{"formula": "monoclinic YHf5N6(010) slab", "sg": "#12", "case": "9.6 Å slab", "xc": "PBEsol", "surface formation energy [J m⁻²]": 3.25}
{"formula": "Zr6GaAl", "sg": "P-6m2", "case": "neutral Al-on-Ga antisite, 48-atom cell", "xc": "r²SCAN", "average outward relaxation of the first-neighbor shell around the defect [Å]": 0.004, "largest host-atom relaxation distance [Å]": 0.004}
{"formula": "rhombohedral Sc4TlIn3Se8", "sg": "#166", "xc": "r2SCANh+SOC", "computed E_gap [eV]": 0.72}
{"formula": "ScInO3", "sg": "R3", "case": "Sn substituting for In (site 1 of 2), 1 in 8", "xc": "PBEsol", "energy of substitution [eV]": 1.13}
{"formula": "triclinic ordered SnS1.5Se0.5", "sg": "#2", "case": "2D sheet, thickness of 2 layers", "xc": "HSE06+D3", "E_vac − E_CBM [eV]": 5.06}
{"formula": "NiCu3", "sg": "Pm-3m", "xc": "PET-OMat-S (machine-learned potential)", "atomic volume [Å³/atom]": 11.5}
{"formula": "Hf3Si", "case": "slab cut parallel to the (111) plane, thickness ≈ 7 Å", "xc": "HSE06", "remark": "doubtful: this k-mesh is coarse for a metal", "electron work function [eV]": 4.08}
{"formula": "KPrO2", "sg": "R-3m", "xc": "PBEsol", "DOS within ~0.2 eV of EF [states/eV per atom]": 1.452, "average band velocity magnitude at EF [10⁵ m/s]": 0.619, "spin polarization P close to the Fermi level [%]": 100, "highest spin magnetic moment among all atomic sites [μB]": 1.852}
{"formula": "orthorhombic NaAuGe", "sg": "#44", "case": "Au-site Pd, 1 of 8 replaced", "xc": "vdW-DF2", "remark": "doubtful: it includes the strain energy of another functional's geometry", "energy of substitution [eV]": 0.12}
{"formula": "tetragonal Mg3Ag4Al", "sg": "#139", "xc": "r²SCAN", "lattice parameter along the a axis [Å]": 4.611, "c-axis lattice parameter [Å]": 13.10}
{"formula": "Cd2ZnSSe2", "sg": "Cmc21", "xc": "PBEsol", "ΔEf [eV/atom]": -0.63}
{"formula": "monoclinic TiS3", "sg": "#11", "case": "Ti-site Rh, 1 of 8 replaced", "xc": "r2SCAN+D3(BJ)", "lattice parameter along the a axis [Å]": 5.011, "unit cell dimension b [Å]": 3.375, "c-axis lattice parameter [Å]": 8.858, "average of the 8 shortest interatomic distances from the doping site [Å]": 2.617, "volume change per atom [%]": 1.121}